Compound & Space group & System & Functional & Remark & Result \\
\hline
Sb$_{2}$Te$_{3}$ & - & Te primary knock-on atom (PKA), tetradymite structure, bonded to 6 Sb, 140-atom cell at 0 K, at r2SCAN+rVV10's lattice, kicked along [0.66 -1 0.34 -0.02], 48° from pointing at a bonded neighbour, on a line that passes 0.9 Å from the Te atom 4.2 Å ahead & r²SCAN molecular dynamics & - & max. KE of any other atom (E$_{PKA}$ = 6.91 eV) 0.8 eV; max. KE of any other atom (E$_{PKA}$ = 9.95 eV) 1.4 eV; max. KE of any other atom (E$_{PKA}$ = 11.9 eV) 2.3 eV; max. KE of any other atom (E$_{PKA}$ = 14.3 eV) 3.6 eV; max. KE of any other atom (E$_{PKA}$ = 15.7 eV) 4.4 eV; max. KE of any other atom (E$_{PKA}$ = 17.2 eV) 5.3 eV \\
wurtzite AlN & P63mc & Hf on Al's site next to interstitial N, charge +1, spin 1/2, about C1 symmetry, nucleus: N with 4 Al at 1.86 to 1.90 Å, 3.68 Å from the atom with the most spin, mean of 2 alike & HSE & - & local p-channel spin population (PAW-sphere projection) 0.020 electrons \\
TaCl5 adsorbed on bare β-Si3N4(0001) & - & coverage 0.67 per nm², intact & r²SCAN+rVV10 & partly dissociated, with a bond stretched by over 18%; the surface is metastable, as it has a lower form & E$_{def}$(surface) 1.43 eV; E(adsorbate in adsorbed geometry) − E(relaxed free adsorbate) 2.79 eV; interaction term of the adsorption energy, with adsorbate and surface in their deformed geometries -8.77 eV; nonlocal correlation contribution to the adsorption energy (dispersion) -0.66 eV; change in zero-point energy upon adsorption 0.05 eV; highest harmonic wavenumber of the adsorbate 456 cm⁻¹ \\
the reaction Ti(CH3)Cl3* + SiI3* → Ti(CH3)Cl2* + SiClI3* on Si/Ti-terminated Ti5Si3(0001) & - & - & rev-vdW-DF2 & this method missed its lab check; the program warned about an electronic state; only an estimate, as no saddle converged & activation barrier from reactants adsorbed at infinite separation 1.73 eV \\
amorphous In-Zn oxide (In:Zn = 1:5) & - & O atom (neighbours Zn at 1.98 Å (which has 4 O), In at 2.05 Å (4 O), In at 2.07 Å (5 O); 2.35 Å from the defect) at an O vacancy (charge +2; the missing O was bonded to 2 In and 2 Zn; nearest metals In at 2.4 Å, In at 2.5 Å, Zn at 2.6 Å, Zn at 2.6 Å and Zn at 3.4 Å) & r²SCAN with a full core hole & such values missed their lab check; a learned potential made the glass & change in oxygen K-edge X-ray absorption onset energy from that of the same atom without the defect -0.02 eV; O K-edge NEXAFS centroid shift referenced to the same atom without the defect -0.10 eV \\
Al vacancy near the interface of SiO$_{2}$ on the polar faces of Al$_{0.25}$Ga$_{0.75}$N & - & 5.9 Å into the Al0.25Ga0.75N from interface 1, the metal face, (0001), of Al0.25Ga0.75N against SiO2, at a site bonded to 4 N & HISS & one site in one model; a broken-symmetry spin state; the same calculation in HSE06 missed its lab check & Hubbard U of the defect level, U_eff, with q = 0 as the middle charge state 0.59 eV \\
Co on the Cu site at the CSL interface between Al-terminated θ-CuAl$_{2}$(001) and Ta-terminated TaN(0001) in the WC structure & - & one solute atom per 1.08 nm², matched at 3:15 surface cells, rotated by 15°, TaN strained by 0.1% and -3.7% & GGA-PBEsol & not checked against measurements; an idealized interface, with no sites tried inside the TaN & min E$_{seg}$ vs. substitutional solute in bulk CuAl$_{2}$ (E$_{seg}$ < 0: segregation favored) -0.34 eV \\
gas-phase protonolysis MoO$_{2}$I$_{2}$ + CH$_{3}$CH(CH$_{3}$)OH → MoO$_{2}$(CH$_{3}$CH(CH$_{3}$)O)I + HI & - & - & transition-state theory with Eckart tunneling on ωB97M-V//ωB97X-D3(BJ) & this method missed its lab check on rates & log₁₀[k$_{∞}$(100 °C)/(cm³ molec⁻¹ s⁻¹)] -19.9; log₁₀[k$_{∞}$(200 °C)/(cm³ molec⁻¹ s⁻¹)] -19.0; log₁₀[k$_{∞}$(300 °C)/(cm³ molec⁻¹ s⁻¹)] -18.4; log₁₀[k$_{∞}$(400 °C)/(cm³ molec⁻¹ s⁻¹)] -18.0 \\
amorphous In-Ga-Zn oxide (In:Ga:Zn = 10:1:1) & - & O atom (bonded to 3 In and 1 Ga; 2.61 Å from the defect) at an O vacancy with one H 3.3 Å away (charge -1; as H on metal; the missing O was bonded to 2 Ga and 1 Zn; the metals nearest to the vacant site are Ga at 1.6 Å, In at 2.0 Å, Ga at 2.2 Å, Zn at 3.3 Å and In at 3.7 Å) & r²SCAN & not checked against measurements; a learned potential made the glass; it may ionize in a larger cell; metals trap two of the electrons, and in HSE06 such forms are almost never as stable as charge +1; includes a lasting rearrangement of the glass; without the cell's charged background, about 0.2 eV higher per unit of positive charge; with the core hole its sign may differ & O 1s binding energy shift in the initial-state approximation, relative to the O mean in the pristine film 0.49 eV; initial-state oxygen 1s core-electron binding energy minus that of the same atom without the defect 0.44 eV \\
cubic ZnS & - & Bi on the Zn site, with the pure elements as reservoirs & HSE & not checked against measurements & defect formation enthalpy with the Fermi energy at midgap 3.16 eV; most stable charge state with the Fermi level at midgap 1 e; formation energy at the VBM for charge state +1 1.47 eV; formation energy at the VBM for charge state 0 3.91 eV; formation energy at the VBM for charge state -1 6.99 eV \\
hydroxylated α-Al$_{2}$O$_{3}$(0001) (15.3 bridging OH/nm²) & - & band of the symmetric C-H stretch of CH2 bonded to two C (one mode per cell) at the reacting site after the step Ru(chd)(CO)3 → Ru(chd)(CO)2* + CO (chd = 1,3-cyclohexadiene), 1.4 nm² cell & rev-vdW-DF2 & not checked against measurements; the product may have lower forms & per-cell infrared absorption intensity for light polarized normal to the surface 43 km/mol \\
H$_{3}$PO$_{4}$-assisted hydrolysis of the Si–O bond in the SiO$_{2}$ cluster model Si(OH)$_{3}$-OSi(OH)$_{2}$F in aqueous solution & - & 3 further explicit waters, etchant at 1 mol/L, associative path & LC-ωPBE-D3(BJ)/SMD//B3LYP-D4 & this method missed its lab check & largest free energy barrier at 25 °C measured from the reactants or any preceding minimum 64.9 kJ mol⁻¹; log10 of the Eyring rate constant per bond (s⁻¹) at 25 °C and 1 M etchant 1.4 \\
hexagonal La$_{2}$O$_{3}$ & P-3m1, trigonal & Co on the La site, net spin 5 μB at charge +3 and 6 μB at charge +2 & r²SCAN & the same atoms are lower as another defect; may be a broken-symmetry spin state; the spin is unsure; one charge would lose its carrier to a band; such energies were too low in their lab check & E$_{em}$^vert (e⁻ capture, initial q = +3) 3.58 eV \\
cubic CoSi & P2$_{1}$3, cubic & P$_{i}$ diffusion, at rest P takes a site of Si and pushes that atom out & RPBE on rescaled r²SCAN geometries & not checked against measurements; the barrier for three-dimensional diffusion is at rougher settings; one hop wasn't confirmed by a DFT saddle, so a barrier may be higher; reaching this path from the most stable site may cost more & migration energy for three-dimensional diffusion excluding zero-point energy 0.68 eV; 3D diffusion barrier with r2SCAN zero-point correction 0.67 eV \\
GaN(0001), with three F for every four top Ga atoms & - & recoil ejection of F from the surface, kick along the outward normal to the F atom, which has 2 F-Ga bonds to the surface and lies 0.50 Å below the highest atom, 1.05 nm² cell at 0 K & r²SCAN molecular dynamics & not checked against measurements & outward kinetic energy of escaped fluorine (estimated, 6.17 eV recoil) 0.02 eV; outward kinetic energy of escaped fluorine (estimated, 6.509 eV recoil) 0.35 eV; outward kinetic energy of escaped fluorine (estimated, 8.575 eV recoil) 2.40 eV \\
interstitial-type H defect near the boundary of non-crystalline La$_{2}$O$_{3}$ on non-crystalline SiO$_{2}$ & - & 4.0 Å into the amorphous La2O3 from interface 1, bonded to 1 La + 1 O at charge +1, bonded to 3 La at charge -1 & r²SCAN & one site in one model; includes a wider rearrangement of the stack; the same calculation in HSE06 missed its lab check & E(+1/-1) − E$_{V}$, with E$_{V}$ of amorphous La$_{2}$O$_{3}$ 2.60 eV \\
clean (110) surface of NiAl & - & C atom (in a molecule with no bond to the surface; bonded to H, 2 C and Ru; one of 8 alike) of intact adsorbed Ru(EtCp)2, coverage 1.08 per nm² & PBEsol ΔSCF on r²SCAN+rVV10 geometries & not checked against measurements; the hole is probably overscreened in this small cell & core-level C 1s binding-energy shift (relative to C bonded to H, 2 C and Ru in gaseous Ru(EtCp)2, a mean over 8 such atoms, after adding the adsorbate-free surface's work function) -0.82 eV \\
diamond cubic Si & Fd-3m & Ge on Si's site next to Pt on Si's site, net spin 0 μB at charge +2 and 1 μB at charge +1 & HSE & the pair isn't bound at some charges; such barriers missed their lab check, and real ones can be far lower & Marcus barrier for electron capture in charge state +2 1.54 eV; ΔE$_{b}$ for hole capture, q = +1 (classical, from potential energy curves along the configuration coordinate) 0.01 eV; Marcus barrier height for hole trapping at the defect with charge +1 0.01 eV \\
bare β-Mo2N(001) & - & ordered monolayer of the amine C18H39N (R-NH2 → RNH2*, R = octadecyl), 3.69 molecules per nm², 2 per cell & r²SCAN+rVV10 on rev-vdW-DF2 geometries & this kind of calculation missed its lab check; r2SCAN+rVV10's magnetism here may be an artefact; such changes were mostly too negative & work-function modification Δϕ due to the coating -2.06 eV \\
diamond-cubic Ge & Fd-3m & Cr on Ge's site, at the measured lattice, charge 0, spin 1, about Td symmetry, nucleus: Cr with 4 Ge at 2.47 to 2.48 Å, part of the defect and with the most spin & HSE & not checked against measurements; may be spin-contaminated & ⁵³Cr quadrupole coupling constant 0.00 MHz \\
In-doped wurtzite Zn$_{0.67}$Mg$_{0.33}$O with In on 4.17% of cation sites and charge-compensating vacancies on 2.08% of cation sites & - & stress-free, one quasi-random Zn29Mg16In2O48 cell, uniform polarization reversal through the layered hexagonal structure & r²SCAN+rVV10 & this method missed its lab check; real films switch at far lower fields & E$_{c}$ (intrinsic, max. path slope, forward) 8.0 MV/cm; E$_{c}$,int from the path's maximum slope, backward direction 6.7 MV/cm \\
zincblende AlAs & F-43m, cubic & antisite Al on the As sublattice, net spin 1 μB at charge -1 and 0 μB at charge -2 & HSE06 + one-dimensional multiphonon theory & the carrier changes its orbital on the way; other routes probably dominate; depends on where the coupling is taken; such values missed their lab check badly, and real capture can be far faster & electron-capture cross section of the -1 charge state at 300 K, direct multiphonon process 7.7e-22 cm²; electron-capture cross section of the -1 charge state at 150 K, direct multiphonon process 1e-22 cm²; electron-capture cross section of the -1 charge state at 450 K, direct multiphonon process 1.7e-21 cm²; electron capture coefficient C$_{n}$ at 300 K by direct multiphonon capture, initial charge state -1 1.5e-14 cm³/s; activation energy of the electron capture cross-section near 300 K, charge state -1 0.06 eV \\
monoclinic HfO$_{2}$ & - & defect pair of N on the O site and a Li interstitial defect, charge -1, spin 1/2, on the O site with 4 Hf at a mean 2.20 Å, about C1 symmetry, nucleus: Hf with 7 O at 2.05 to 2.24 Å, 3.41 Å from the atom with the most spin & HSE & this charge is never the stable one & spin density integrated over the atom's Voronoi cell 0.024 electrons; s-projected spin magnetization within the atom's PAW sphere 0.001 electrons; integrated d spin density inside the atomic PAW sphere 0.023 electrons \\
Al(CH3CH(CH2)CH3)3 adsorbed on Al-terminated RuAl(100) precovered with 13.6 O per nm² & - & 1.61 nm² cell & optB88-vdW//rev-vdW-DF2 & the same calculation in rev-vdW-DF2 missed its lab check on clean surfaces; the surface itself rearranges; the layer rearranges into a lower form than its reference; an adsorbed state may be short-lived; the search may have missed a lower arrangement of the layer; may include a further rebuilding of the surface & adsorption energy, with more negative values meaning stronger binding -1.86 eV \\